compound; symmetry; case; theory; remark; result
boron monophosphide; F-43m; interstitial Na atom at a coherent twin interface on the (111) plane, a rotation twin, charge +1; r²SCAN (VASP); -; "shortest Na-B distance (on the lowest site in the fault) 2.178 Å; shortest Na-B distance (far from the fault) 2.095 Å"
molybdenum hemicarbide; Pbcn; silicon diffusing by the vacancy mechanism, on Mo's site, paired with a vacancy of Mo, axes a < c < b; PBEsol on r²SCAN geometries; the same calculation in r2SCAN missed its lab check; activation energy of diffusion at a fixed vacancy concentration 2.34 eV
oxygen interstitial (O_i) in the vicinity of the bixbyite In2O3(001)–amorphous Al2O3 interface; -; 7.5 Å into the bixbyite In2O3 from interface 1, bonded to 1 In + 2 O at charge +2, bonded to 4 In at charge -2; HISS; "one site in one model; not converged with the cell's size; the same calculation in HSE06 missed its lab check"; effective correlation energy U (charge +1) 0.09 eV
Rh(hfac)(CO)2/CH3OH thermal ALD process for Rh on Rh(100); -; doses: 10 Pa for 2 s then 100 Pa for 10 s, with 5 s purges, hfac: hexafluoroacetylacetonate; a mean-field microkinetic model on RPBE//rev-vdW-DF2 (worse than guessing on published processes); "this model missed its lab check; the model has no sink for the precursor's carbon, so any that stays limits growth; no growth of Rh, with solid C favoured; that may be false, as this functional puts deposition too far uphill"; net Rh growth per cycle (400 °C) 0.00 atoms/nm²
aqueous-phase scission of the titanium–oxygen bond in TiF3-OTi(OH)3 (a molecular model for TiO2) by HCl; -; 3 further explicit waters, etchant at 1 mol/L, its parts already together, a path on which the metal first binds the new group; LC-ωPBE-D3(BJ)/SMD//B3LYP-D4; "this method missed its lab check; the change with temperature is unreliable; the metal has fewer neighbors than in many solids, so may react far more easily than its film; the metal may hold too few waters; ωB97M-V's barriers on metals are below measured ones; forms with a further bridge, which can be much lower, were left out"; log10 of the Eyring rate per bond in s⁻¹ (80 °C, 1 mol/L of preassociated etchant) 3.5
hcp titanium; -; niobium–vacancy complex (Nb_Ti–V_Ti), in the lowest form on its migration path; RPBE; "a rival form or path lies close; the same calculation in PBEsol missed its lab check"; "lowest principal value of the elastic dipole (positive if it expands the crystal) -4.3 eV; middle principal value of the elastic dipole (positive if it expands the crystal) -4.1 eV; highest principal value of the elastic dipole (positive if it expands the crystal) -3.0 eV"
monoclinic gallium sesquioxide; -; carbon-for-oxygen substitution, threefold (two tetrahedral Ga neighbors) O site, charge -1, 1 unpaired electron, no free-carrier scattering, 1e20 defects/cm³; PBEsol (partly with r²SCAN force constants) + T-matrix and Boltzmann transport; "the same calculation in r2SCAN missed its lab check on dopants that give free carriers; leaves out scattering by the defect's spin or reorientation; the longest shear waves are probably too slow"; mean phonon-defect scattering rate from the mass change alone (1 THz) 0.00027 ns⁻¹
hexagonal lanthanum sesquioxide; -; aluminum–zirconium complex (Al_La–Zr_La), charge +1, atom: O with 1 Al at 1.80 Å, 1 Zr at 2.14 Å and 2 La at 2.47 Å, 1.8 Å from the defect; r2SCAN; -; "Bader charge of O (ground state) -1.49 e; change in the Bader charge of O (from the perfect crystal) -0.13 e"
IGZO; R3m; manganese-for-gallium substitution, ordered model, neutral, 4 unpaired electrons, 1e20 defects/cm³, averaged over directions; PBEsol (partly with r²SCAN force constants) + T-matrix and Boltzmann transport; "the same calculation in r2SCAN missed its lab check; leaves out scattering by the defect's spin or reorientation; the real, disordered material conducts heat much less well"; "lattice thermal conductivity at 200 K 37.9 W/(m K); lattice thermal conductivity at 400 K 15.5 W/(m K); lattice thermal conductivity at 600 K 9.79 W/(m K)"
amorphous gallium-zinc oxide (5:1 Ga:Zn); -; "O atom (bonded to 3 Ga; 3.45 Å from the defect) at an O vacancy with two H 2.7 and 4.2 Å away (charge +2; as one H on metal and a hydroxyl; the missing O was bonded to 3 Ga; the metals nearest to the vacant site are Ga at 2.0 Å, Ga at 2.1 Å, Ga at 2.4 Å, Ga at 2.8 Å and Ga at 3.4 Å)"; LAK on r²SCAN geometries; "such values missed their lab check; a learned potential made the glass"; quadrupole coupling C_Q of ¹⁷O 5.37 MHz
gaseous CoCp(C2Me2)(CO); -; name: (2-butyne)(carbonyl)(cyclopentadienyl)cobalt; ωB97M-V//ωB97X-D3(BJ); "not checked against measurements; the double hybrid and the other functionals disagree"; "vertical ionization energy 6.84 eV; adiabatic ionization energy 6.19 eV; adiabatic electron affinity (the anion is rearranged) 0.94 eV"
α-cristobalite SiO2(101) with 4.9 single silanols per nm²; -; "etch step (*CH2)2(*O)SiF + H2O(g) → (*CH2)2SiF(OH) + *OH (H2O breaking the Si-O back bond; CH2 in place of two of the site's O neighbours), 1.63 nm² cell"; RPBE//r²SCAN+rVV10; r2SCAN+rVV10 missed its lab check on barriers; "activation barrier (from the adsorbed state) 1.96 eV; transition-state energy (relative to the separated reactants) 1.62 eV; reverse barrier 0.91 eV"
interstitial H near the interface of Al2O3 on 4H-SiC(0001); -; 0.4 Å into the amorphous Al2O3 from interface 2, the C face, (000-1), of 4H-SiC against Al2O3, bonded to 1 C at charge +1, bonded to 1 C at charge -1; HSE06; "one site in one model; one charge is only metastable; includes a wider rearrangement of the stack; the H stays a proton, with its electrons on the stack's own atoms; this method missed its lab check; includes rebonding"; "vertical level above valence band of 4H-SiC (charge 0 to -1) 2.11 eV; relaxation energy after the vertical transition (charge 0 to -1) 3.54 eV; mass-weighted displacement ΔQ between the charge states (0/-1) 12.9 amu^½ Å"
first transition structure for aqueous HF2⁻ scission of the Si-Si bond of the silicon cluster model Si(SiH3)(OH)2-SiH3; -; "4 further explicit waters, etchant at 1 mol/L, associative path; at this point: Si-F forms and H transfer"; B3LYP-D4/C-PCM; -; "Si-Si distance (bond to the leaving group) 2.345 Å; magnitude of the imaginary frequency 58 cm-1; Si-F distance (forming bond) 2.285 Å; angle between the forming bond and the bond to the leaving group 76 degrees"
Rh in place of one Si atom 2.7 Å below the Si-terminated IrSi(011) surface; -; axes b < a < c; rev-vdW-DF2; "this method missed its lab check on pure metals; a whole plane shifted sideways, so it may depend on the slab's size"; substitution energy (Rh taken from solid Rh, Si returned to solid Si) 3.29 eV
HfCp(NMe2)3 adsorbed on aminated monoclinic HfO2(001), with 3.8 bridging NH2 and 3.8 bridging OH per nm²; -; coverage 0.95 per nm², intact; rev-vdW-DF2//r²SCAN+rVV10; "not checked against measurements; the surface is metastable, as it has a lower form"; adsorption energy (negative if bound) -0.89 eV
clean Ru(0001); -; "C atom (in C14H18Ru; bonded to 2 H and 2 C; one of 2 alike) of reacted Ru(EtCp)2 (rearranged), coverage 0.99 per nm²"; PBEsol ΔSCF on r²SCAN+rVV10 geometries; "its lab check passed, but had no case like this; other products may be lower; the hole is probably overscreened in this small cell; a charge-transfer final state, so the main line may lie higher"; core-level C 1s binding energy (from the Fermi level, calibrated to one measured line) 285.56 eV
Al; Fm-3m; He trapped at a vacancy, vacancies in equilibrium, under 1 bar of He, if no compound forms; r2SCAN; not checked against measurements; "log10 of the solubility in He atoms per host atom (100 °C) -32.2; log10 of the solubility in He atoms per host atom (400 °C) -20.5; log10 of the solubility in He atoms per host atom (800 °C) -15.0"
hexagonal boron nitride; -; boron-on-nitrogen antisite defect, at the measured lattice, charge -1, spin 1/2, about C3v symmetry, nucleus: N with 3 B at 1.44 to 1.45 Å, 4.08 Å from the atom with the most spin, mean of 3 alike; r²SCAN on HSE06 geometries; in a test radical the isotropic part was over 25% off the all-electron value; "isotropic ¹⁴N hyperfine coupling a 0.49 MHz; axial ¹⁴N hyperfine coupling b (A∥ = a + 2b) 0.25 MHz"
monoclinic zirconium(IV) oxide; -; hafnium–oxygen complex (Hf_Zr–O_i), charge +1, spin 1/2, about C1 symmetry; HSE06; this charge is never the stable one; "net spin on all the Hf atoms 0.00 electrons; net spin on all the O atoms 1.03 electrons; net spin on all the Zr atoms -0.03 electrons"
surface reaction Hf(NH3)I3_ads → HfI3_ads + NH3_ads at the Hf/N-terminated (100) surface of HfN; -; -; r²SCAN+rVV10//rev-vdW-DF2; the same calculation in rev-vdW-DF2 missed its lab check; activation barrier from the adsorbed reactant 0.57 eV
amorphous indium-gallium oxide (1:5 In:Ga); -; "Ga atom (bonded to 4 O; 3.88 Å from the defect) at an O vacancy (charge +2; the missing O was bonded to 3 Ga; nearest metals Ga at 1.8 Å, Ga at 2.3 Å, Ga at 2.4 Å, Ga at 2.5 Å and In at 3.5 Å)"; r2SCAN; "not checked against measurements; a learned potential made the glass; without the cell's charged background, about 0.2 eV higher per unit of positive charge; with the core hole its sign may differ"; "initial-state Ga 1s binding-energy shift (relative to its element's mean in the defect-free film) 0.21 eV; initial-state Ga 1s binding-energy shift (relative to the same atom without the defect) 0.23 eV"
additional S atom in a-Ti35Al15N50; -; in one cell, at the highest saddle of the easiest endless path, with nearby atoms N 1.69, Ti 2.28, Ti 2.31, Ti 2.40 Å away, without zero-point energy; RPBE on rescaled r²SCAN geometries; "not checked against measurements; a most stable site has a host atom moved to another place, and a lower one may have been missed; an unconverged hop may be higher; for H in metallic glasses such barriers are mostly above the measured ones; a learned potential made the glass"; activation energy of diffusion 4.46 eV
interstitial O near the interface of amorphous Al2O3 on amorphous SiO2; -; 0.3 Å into the amorphous SiO2 from interface 2, bonded to 1 Al + 1 O + 1 Si at charge 0, bonded to 3 Al at charge -2; HISS; "one site in one model; shallow levels aren't counted; its depth differs with its charge"; "stable charge with the Fermi level at the VBM of amorphous Al2O3 0.00 e; stable charge with the Fermi level at the CBM of amorphous Al2O3 -2 e"